Formula & Space group & Functional & ΔE$_f$ [eV per atom] \\
\hline
YNbN$_2$ & P6$_3$/mmc & r2SCANh & -1.67 \\
CoZn$_{13}$ & C2/m & DFT-r2SCAN & -0.05 \\
SmAuSb$_2$ & P4/nmm & r2SCAN+rVV10 & -0.79 \\
HgNi$_2$O$_4$ & I4$_1$/amd & r2SCAN+U+rVV10 & -0.78 \\
YZr$_3$N & Pm$\bar{3}$m & DFT-r2SCAN & -0.63 \\
ErAsTe & Pnma & r2SCAN+rVV10 & -1.36 \\
cobalt antimony sulfide (CoSbS) & P2$_1$3 & r2SCANh & -0.32 \\
CaNi$_2$O$_4$ & Cmcm & DFT-r2SCAN & -1.68 \\